First-principles data

formula & system & theory & remark & isotropic ²⁷Al HFCC [MHz] & b(²⁷Al) = (A$_∥$ − A$_{iso}$)/2 [MHz] \\
\hline
corundum (aluminum(III) oxide) & vacancy–F complex ($\mathrm{Vac_{Al}}$–$\mathrm{F_{O}}$), charge 0, spin 1, about C1 symmetry, nucleus: Al with 6 O at 1.82 to 1.98 Å, 1.93 Å from the atom with the most spin & PBEsol on HSE06 geometries & the isotropic part lacks core polarization & -9.28 & 0.45 \\
aluminium nitride (AlN) & H–vacancy complex ($\mathrm{H_{i}}$–$\mathrm{Vac_{Al}}$), charge 0, spin 1, about Cs symmetry, nucleus: Al with 4 N at 1.87 to 1.89 Å, 1.89 Å from the atom with the most spin, mean of 2 alike & r²SCAN on HSE06 geometries & the isotropic part lacks core polarization & -11.8 & 0.69 \\